{"formula": "Sc₄TiN₄", "sg": "#166", "xc": "r2SCAN", "flatness of the equilibrium shape": 1.03}
{"formula": "V6CrGa", "sg": "I4/mmm", "xc": "r2SCAN", "flatness of the equilibrium shape": 1, "elongation of the equilibrium shape": 1}
{"formula": "CuNbO₃", "sg": "#12", "xc": "r²SCAN+U", "flatness of the equilibrium shape": 1.08, "share of the equilibrium shape on its main form of face [%]": 45, "formation energy of a 5 nm particle [eV per atom]": -2.172, "sphericity of the equilibrium shape": 0.88}
{"formula": "Ag₂GeSe₂S", "sg": "#36", "xc": "r²SCAN+rVV10", "flatness of the equilibrium shape": 1.42, "share of the equilibrium shape on its main form of face [%]": 38, "mean surface energy of the equilibrium shape [J/m²]": 0.345}